Computed values

clean Si(001)-2×1, band of the Si-H stretch of SiH2 bonded to Ge and Si (one mode per cell) at the reacting site after the step Si2H6(g) → Si2H5* + H* (at the two atoms of one dimer (bare Si and bare Ge)), 2.4 nm² cell by rev-vdW-DF2 (remark: the product may have lower forms) => wave number (harmonic) 2108 1/cm
α-quartz silica, Si interstitial (Siᵢ), charge +2, C1 symmetry, local vibrational mode: the 3rd highest of 3 found about its light atoms, mostly of atoms other than the defect's Si, in a phonon gap by HSE06 at r2SCAN's lattice (remark: its lab check passed, but had no case like this; further local modes may be missing) => wave number within the harmonic approximation 938 1/cm